Calculated properties

At the ωB97X-D3(BJ) level, gaseous Ti(OMe)4(OH2)⁻ (doublet, in loosely held pieces, anion of: aquatetramethoxotitanium) shows a shortest Ti–O interatomic distance of 1.900 Å. According to DFT (r2SCAN), BaTiO₃ (barium titanate) (space group P4mm) (tetragonal perovskite structure, in shear on (001) along [010], other stresses relaxed) (remark: in r2SCAN the structure is unstable, or nearly so, even before it's strained) has a shortest Ti–O bond length at peak stress among bonds present in the unstrained crystal of 1.78 Å, a maximum Ti–O bond length at peak stress (bonds as defined in the unstrained crystal) of 2.18 Å, a shortest Ba–O bond length at peak stress among bonds present in the unstrained crystal of 2.71 Å and a maximum Ba–O bond length at peak stress (bonds as defined in the unstrained crystal) of 2.92 Å. According to PBE0-D3(BJ), gaseous Ti(OMe)4(py) (py: pyridine) has a shortest Ti-O distance, centre to ligand of 1.816 Å, a longest titanium-oxygen distance from centre to ligand of 1.832 Å, a Ti-N bond length (central atom to ligand) of 2.362 Å, an IAO net atomic charge on the central titanium atom of 1.51 e and a QTAIM charge on the central Ti of 2.34 e. At the PBE0-D3(BJ) level, gaseous Ti(OMe)3(SMe) shows a shortest Ti-O distance, centre to ligand of 1.770 Å, a longest titanium-oxygen distance from centre to ligand of 1.781 Å, a Ti-S bond length (central atom to ligand) of 2.310 Å, an IAO net atomic charge on the central titanium atom of 1.38 e and a QTAIM charge on the central Ti of 2.21 e. According to ωB97X-D3(BJ), gaseous Ti(OMe)4(OH2) (name: aquatetramethoxotitanium) has a distance from the Ti centre to the nearest ligand O atom of 1.792 Å, a max. central atom-ligand distance d(Ti-O) of 2.397 Å, a smallest O–Ti–O bond angle of 75 ° and a largest O–Ti–O bond angle of 174 °. According to ωB97X-D3(BJ), gaseous Ti(OEt)4 (name: tetraethoxotitanium) has a distance from the Ti centre to the nearest ligand O atom of 1.792 Å, a max. central atom-ligand distance d(Ti-O) of 1.804 Å, a smallest O–Ti–O bond angle of 108 ° and a largest O–Ti–O bond angle of 112 °. At the PBE0-D3(BJ) level, gaseous [Ti(OEt)4]2 shows a shortest Ti-O distance, centre to ligand of 1.801 Å, a longest titanium-oxygen distance from centre to ligand of 2.121 Å, an IAO net atomic charge on the central titanium atom of 1.52 e, a QTAIM charge on the central Ti of 2.35 e and an intramolecular distance between the two central atoms of 3.281 Å.